Formula; Symmetry; Case; Functional; Remark; Isotropic ⁹¹Zr HFCC [MHz]
monoclinic zirconium(IV) oxide; -; (Si_Zr–La_Zr) defect complex, charge 0, spin 1/2, about C1 symmetry, nucleus: Zr with 7 O at 2.06 to 2.28 Å, 2.19 Å from the atom with the most spin; DD-PBE0 on HSE06 geometries; "a lower, rearranged state exists; the isotropic part is numerically unsure by about 3 MHz; the isotropic part lacks core polarization"; 6.56
hafnium zirconate; No. 7; (La_Zr–La_Zr) defect complex, polar orthorhombic phase, Hf and Zr in alternate (001) planes, charge -1, spin 1/2, about C1 symmetry, nucleus: Zr with 7 O at 2.02 to 2.28 Å, 2.12 Å from the atom with the most spin; r2SCAN on HSE06 geometries; "this charge is never the stable one; the isotropic part is numerically unsure by about 3 MHz; the isotropic part lacks core polarization; in a test radical the isotropic part was over 25% off the all-electron value"; 12.5
α-Al2O3; R-3c; Mg on Al's site next to Zr on Al's site, charge +1, spin 1/2, about C1 symmetry, nucleus: Zr with 6 O at 1.98 to 2.18 Å, part of the defect, 4.33 Å from the atom with the most spin; r2SCAN on HSE06 geometries; "the isotropic part is numerically unsure by about 3 MHz; the isotropic part lacks core polarization; in a test radical the isotropic part was over 25% off the all-electron value"; -0.74
ZrSiO4; I41/amd; N on O's site next to N on O's site, charge +1, spin 1/2, about C1 symmetry, nucleus: Zr with 6 O at 2.06 to 2.42 Å and 2 N at 2.16 to 2.25 Å, 2.16 Å from the atom with the most spin; HSE06; "a lower, rearranged state exists; the isotropic part is numerically unsure by about 3 MHz; the isotropic part lacks core polarization"; 8.65
w-aluminium nitride; -; (Zr_Al–O_N) defect complex, charge +1, spin 1/2, about Cs symmetry, nucleus: Zr with 4 N at 2.04 to 2.69 Å and 1 O at 2.20 Å, part of the defect and with the most spin; HSE06; "hardly checked against measurements for such a metal; much of the isotropic part may be the PAW potential's error; the isotropic part is numerically unsure by about 3 MHz; the orbital term is left out, and may be large; the isotropic part lacks core polarization"; 101
HfO2; Pca21; Sc on Hf's site next to Zr on Hf's site, charge 0, spin 1/2, about C1 symmetry, nucleus: Zr with 7 O at 2.02 to 2.29 Å, part of the defect, 3.73 Å from the atom with the most spin; DD-PBE0 on HSE06 geometries; "the isotropic part is numerically unsure by about 3 MHz; the electron may be partly the host's own; the isotropic part lacks core polarization"; 0.74